Relaxed structures from a DFT study of atomic F adsorbed on Hf/N-terminated HfN(100)

They can include metastable forms and reference structures, such as a clean host or a free molecule. Learned potentials proposed many of the starting structures, and made any amorphous part.

A slab (FHf40N40), relaxed in rev-vdW-DF2 with the first 40 atoms held:
81
Lattice="10.1277 0 0 0 10.1277 0 0 0 22.5" pbc="T T F"
N 0.01 0 6
Hf 5.074 0 6
N 3.048 1.013 6
Hf 8.112 1.013 6
Hf 1.023 2.026 6
N 6.087 2.026 6
Hf 4.061 3.038 6
N 9.125 3.038 6
N 2.035 4.051 6
Hf 7.099 4.051 6
Hf 0.01 5.064 6
N 5.074 5.064 6
Hf 3.048 6.077 6
N 8.112 6.077 6
N 1.023 7.089 6
Hf 6.087 7.089 6
N 4.061 8.102 6
Hf 9.125 8.102 6
Hf 2.035 9.115 6
N 7.099 9.115 6
Hf 0.01 0 8.265
N 5.074 0 8.265
Hf 3.048 1.013 8.265
N 8.112 1.013 8.265
N 1.023 2.026 8.265
Hf 6.087 2.026 8.265
N 4.061 3.038 8.265
Hf 9.125 3.038 8.265
Hf 2.035 4.051 8.265
N 7.099 4.051 8.265
N 0.01 5.064 8.265
Hf 5.074 5.064 8.265
N 3.048 6.077 8.265
Hf 8.112 6.077 8.265
Hf 1.023 7.089 8.265
N 6.087 7.089 8.265
Hf 4.061 8.102 8.265
N 9.125 8.102 8.265
N 2.035 9.115 8.265
Hf 7.099 9.115 8.265
N 0.009 -0.001 10.548
Hf 5.073 -0.001 10.53
Hf 8.113 1.015 10.53
Hf 1.024 2.023 10.53
Hf 4.072 3.059 10.525
Hf 7.077 4.062 10.525
Hf 0.009 5.063 10.53
Hf 3.068 6.064 10.525
Hf 6.074 7.067 10.525
Hf 9.121 8.103 10.53
Hf 2.033 9.111 10.53
N 3.052 1.02 10.559
N 6.085 2.027 10.558
N 9.116 3.042 10.559
N 2.037 4.051 10.558
N 5.073 5.063 10.598
N 8.109 6.075 10.558
N 1.03 7.084 10.559
N 4.06 8.099 10.558
N 7.094 9.106 10.559
Hf 0.008 -0.001 12.71
Hf 3.043 1.008 12.707
Hf 6.088 2.013 12.708
Hf 9.127 3.034 12.707
Hf 2.022 4.047 12.708
Hf 8.122 6.079 12.708
Hf 1.017 7.092 12.707
Hf 4.056 8.113 12.708
Hf 7.102 9.118 12.707
N 4.055 3.034 12.811
N 7.101 4.046 12.811
N 3.042 6.08 12.811
N 6.089 7.093 12.811
N 5.072 -0.001 12.853
N 8.111 1.015 12.854
N 1.024 2.024 12.854
N 0.008 5.063 12.853
N 9.12 8.102 12.854
N 2.033 9.111 12.854
Hf 5.072 5.063 12.988
F 5.072 5.064 14.947

A slab (FHf40N40), relaxed in rev-vdW-DF2 with the first 40 atoms held:
81
Lattice="10.1277 0 0 0 10.1277 0 0 0 22.5" pbc="T T F"
N 0.01 0 6
Hf 5.074 0 6
N 3.048 1.013 6
Hf 8.112 1.013 6
Hf 1.023 2.026 6
N 6.087 2.026 6
Hf 4.061 3.038 6
N 9.125 3.038 6
N 2.035 4.051 6
Hf 7.099 4.051 6
Hf 0.01 5.064 6
N 5.074 5.064 6
Hf 3.048 6.077 6
N 8.112 6.077 6
N 1.023 7.089 6
Hf 6.087 7.089 6
N 4.061 8.102 6
Hf 9.125 8.102 6
Hf 2.035 9.115 6
N 7.099 9.115 6
Hf 0.01 0 8.265
N 5.074 0 8.265
Hf 3.048 1.013 8.265
N 8.112 1.013 8.265
N 1.023 2.026 8.265
Hf 6.087 2.026 8.265
N 4.061 3.038 8.265
Hf 9.125 3.038 8.265
Hf 2.035 4.051 8.265
N 7.099 4.051 8.265
N 0.01 5.064 8.265
Hf 5.074 5.064 8.265
N 3.048 6.077 8.265
Hf 8.112 6.077 8.265
Hf 1.023 7.089 8.265
N 6.087 7.089 8.265
Hf 4.061 8.102 8.265
N 9.125 8.102 8.265
N 2.035 9.115 8.265
Hf 7.099 9.115 8.265
Hf 5.086 0.02 10.525
Hf 8.091 1.024 10.525
Hf 1.023 2.025 10.53
Hf 4.083 3.026 10.525
Hf 7.088 4.029 10.525
Hf 0.007 5.065 10.53
Hf 3.047 6.073 10.53
N 1.023 7.088 10.547
Hf 6.087 7.088 10.53
Hf 9.127 8.104 10.53
Hf 2.039 9.112 10.53
N 0.002 0.004 10.558
N 3.051 1.012 10.556
N 6.087 2.025 10.597
N 9.123 3.037 10.556
N 2.044 4.045 10.558
N 5.075 5.06 10.556
N 8.108 6.068 10.558
N 4.066 8.109 10.558
N 7.099 9.116 10.555
Hf 3.036 1.008 12.707
Hf 9.137 3.04 12.707
Hf 2.032 4.053 12.707
Hf 5.071 5.074 12.707
Hf 8.117 6.079 12.707
Hf 1.023 7.088 12.709
Hf 4.058 8.097 12.706
Hf 7.104 9.101 12.706
Hf 0.015 10.122 12.706
N 8.116 1.007 12.811
N 4.057 3.041 12.812
N 7.104 4.053 12.812
N 5.07 10.122 12.811
N 1.023 2.024 12.854
N 0.008 5.063 12.856
N 3.048 6.072 12.855
N 6.087 7.088 12.854
N 9.126 8.104 12.856
N 2.039 9.113 12.856
Hf 6.087 2.024 12.987
F 6.088 2.021 14.945
